Compound, Symmetry, Case, Functional, Calculated band gap [eV], expt.
PbI2, Pnma, -, GW (G0W0 from r2SCAN), 3.08, PbI2 (P-3m1): band gap 2.4 eV (approximate)
Pd₇Ge₄, Imm2, -, r2SCAN meta-GGA, 0.00, -
cadmium bromide (CdBr₂), -, 2D sheet, GLLB-SC, 5.52, -
ZnNi₅, P6̄2m, -, HSE06 hybrid DFT, 0.00, -
TiCo₂Ge, P4₂/mmc, -, SOGGA, 0.00, -
W₅TiN₆, P3m1, -, PBEsol+DMFT, 0.00, -
Pb4GeS2Se3, R-3m, -, HSE06 hybrid DFT, 0.68, -
GaAlBSb3, Cm, -, evGW0@r2SCAN, 0.70, -